compound; space group; system; functional; result
tetragonal CrO; P4_2/mmc; -; r2SCAN; largest on-site spin moment 3.396 μB
monoclinic Zr4V4W3Re; C2/m; -2% strain applied along the [100] axis; PBE; "density of electronic states g(E) within roughly 0.4 eV on either side of the Fermi level 0.955 states/eV per atom; strain energy E_s 3.107 meV atom⁻¹; uniaxial tensile stress (negative in compression) -2.904 GPa"